{"formula": "4-atom antimony nucleus on the clean RuO2(110) surface", "case": "minimum-energy configuration found, non-reacted with the surface", "xc": "PBEsol", "remark": "the same calculation in r2SCAN+rVV10 missed its lab check; the slab's magnetism may be an artefact", "cluster binding energy per atom vs. separated adatoms on the surface (positive = bound) [eV]": 0.43, "E_(N−1) + E_1 − E_N (adsorbed clusters and isolated adatom) [eV]": 0.50, "cohesive energy per atom of the adsorbed cluster, including its bonding to the surface, vs. free atoms (positive = bound) [eV]": 3.55, "E_frag (2 + 2 atoms, fragments adsorbed) [eV]": 0.29}
{"formula": "amorphous In-Ga-Zn oxide (In:Ga:Zn = 1:1:2)", "case": "Ga atom (bonded to 4 O and 1 H; to 4 O without the defect; 1.72 Å from the defect) at an O vacancy holding one H (charge -1; as H on metal; the missing O was bonded to 1 In, 1 Ga and 2 Zn; nearest metals In at 1.7 Å, Zn at 2.1 Å, Zn at 2.2 Å, Ga at 2.6 Å and Ga at 3.5 Å)", "xc": "HSE06 on r2SCAN geometries", "remark": "such values missed their lab check; a learned potential made the glass; metals trap two of the electrons, and in HSE06 such forms are almost never as stable as charge +1", "⁷¹Ga quadrupole coupling constant (C_Q) [MHz]": -17.1}
{"formula": "OH-terminated α-cristobalite SiO2(101), 4.9 single SiOH/nm²", "case": "reaction O-AlEt2* + O3 → O-AlEt(OOOEt)* (oxidant's insertion; following O-H* + AlEt3 → O-AlEt2* + C2H6; the grafted Al is bonded to one O and one OH of the surface), A = 1.63 nm² per surface cell", "xc": "transition-state theory on r2SCAN+rVV10", "remark": "not checked against measurements; a barrierless path may exist; a lower path may exist; a spin crossing wasn't calculated; an electron probably moves on adsorption; its electronic state is in doubt; one determinant describes ozone poorly; the surface has already gained unpaired spins", "log10(k/s⁻¹) from the adsorbed state at 100 °C": 9.2, "log10(k/s⁻¹) from the adsorbed state at 200 °C": 9.8, "log10(k/s⁻¹) from the adsorbed state at 300 °C": 10.2, "log10(k/s⁻¹) from the adsorbed state at 400 °C": 10.5}
{"formula": "the reaction HCHO* → HCO* + H* on Ru(0001) precovered with 1.3 PhEt per nm²", "case": "1.59 nm² cell, PhEt: ethylbenzene", "xc": "rev-vdW-DF2", "r(C···H) of the scissile bond in the transition structure [Å]": 1.54, "ν_imag of the transition state (magnitude, slab frozen) [1/cm]": 694, "net Bader charge of the adsorbate at the transition state [e]": -0.68, "ΔZPE‡ (forward) [eV]": -0.07}